Simulation summary

amorphous porous organosilicate (SiCOH) with a 2:3 molar ratio of methyl groups to silicon (Si27C18O45H54 structural model), reaction Si-O + CH3OH → Si-OCH3 + H-O of one molecule with one Si-O bond, at a typical Si–O–Si linkage of 143°, breaking bond 1.61 Å, target Si bonded to 4 O, leaving O to 2 Si by PBE0-D3(BJ) on r2SCAN+rVV10 geometries (remark: the same calculation in r2SCAN+rVV10 missed its lab check on reaction energies; the glass is a bond-switching model) → ΔE_rxn (vs. free molecule + empty glass, negative = favourable) 0.13 eV
the reaction CH3OH* → CH2OH* + H* on Rh(211) precovered with 1.7 (Cp) per nm², 1.78 nm² cell by RPBE//rev-vdW-DF2 (remark: not checked against measurements; the search may have missed a lower arrangement of the layer) → energy change of the surface reaction, each species adsorbed on its own -0.28 eV
CH3OH(ads) → CH3O(ads) + H(ads) on Ir(111) at a CH2CHCH2 precoverage of 2.9 nm⁻², 1.03 nm² of surface per periodic cell by r2SCAN+rVV10//rev-vdW-DF2 (remark: not checked against measurements) → energy change of the surface reaction, each species adsorbed on its own -0.25 eV
the reaction SiH2N(CH3)2* → SiHN(CH3)2* + H* on Co/Si-terminated CoSi2(110) by r2SCAN+rVV10//rev-vdW-DF2 (remark: not checked against measurements) → energy change of the surface reaction, each species adsorbed on its own -0.06 eV
α-AlF3(01-12) at its sixfold site, ligand transfer F* + AlCl(CH3)2 → CH3* + AlFCl(CH3), which hands CH3 to a top Al atom (originally bonded to 6 F; already with 2 CH3 in place of as many F), 1.92 nm² cell by ωB97M-V//r2SCAN+rVV10 (remark: not checked against measurements; other bonds change too) → ΔEr from isolated reactants to desorbed products 0.63 eV, final-state energy before desorption, relative to the separated reactants -1.67 eV, product desorption energy 2.30 eV
hydroxylated anatase TiO2(001), with 4.7 terminal OH per nm², reaction O-Ti(OiPr)3* → O-Ti(OH)(OiPr)2* + MeCH=CH2 (alkene elimination; following O-H* + Ti(OiPr)4 → O-Ti(OiPr)3* + iPrOH; the grafted Ti is bonded to one O and one OH of the surface), 1.28 nm² cell by rev-vdW-DF2//r2SCAN+rVV10 (remark: not checked against measurements) → ΔE_rxn (separated products) 1.13 eV, ΔEr at the best site identified, products at infinite separation 0.87 eV, reaction energy with products still adsorbed 0.62 eV, desorption energy of the gaseous product 0.51 eV
dissociation of adsorbed CH3F into CH3* and F* on Al-terminated Ni2Al3(10-11) by r2SCAN+rVV10//rev-vdW-DF2 (remark: not checked against measurements) → energy change of the surface reaction, each species adsorbed on its own -3.17 eV
the reaction I2* → 2 I* on Al-terminated D023-ZrAl3(110) by rev-vdW-DF2 (remark: not checked against measurements) → energy change of the surface reaction, each species adsorbed on its own -2.43 eV
(2×1) Ge(100) with one bromine atom chemisorbed on each atom of the surface dimers, etch step (*Ge)2GeBr2 + H2O(g) → (*Ge)GeBr2(OH) + *GeH (H2O breaking the Ge-Ge back bond; once the site has reacted with 1 Br2), computational cell spanning 1.28 nm² in the surface plane by rev-vdW-DF2//r2SCAN+rVV10 (remark: not checked against measurements; includes the strain of a crowded layer; one ligand starts as a bridge to another atom; other bonds change too) → product energy relative to the separated reactants -0.24 eV
the reaction Cu(CF2C(O)CHC(CF3)O)(cod)* → Cu(CF2C(O)CHC(CF3)O)* + cod* on Al/Cu-terminated η2-CuAl(001) (axes b < c < a), cod: 1,5-cyclooctadiene by rev-vdW-DF2 (remark: this method puts whole depositions too far uphill) → energy change of the surface reaction, each species adsorbed on its own -0.40 eV
dissociation of adsorbed AlH(Me-amd) into adsorbed AlH and adsorbed Me-amd on Al/Ru-terminated RuAl(110), Me-amd: N,N'-dimethylacetamidinate by rev-vdW-DF2 (remark: this method puts whole depositions too far uphill) → energy change of the surface reaction, each species adsorbed on its own 0.62 eV
slab of Si(111) whose top-layer atoms are each capped with one H, etch step (*Si)2SiBr2 → the surface without it + SiBr2(g) (SiBr2 leaving; once the site has reacted with 1 HBr), computational cell spanning 1.15 nm² in the surface plane by HSE06-D3(BJ)//r2SCAN+rVV10 (remark: r2SCAN+rVV10 missed its lab check on desorption) → reaction energy ΔE with the products at infinite separation 3.39 eV, desorption energy of the gas-phase product 0.80 eV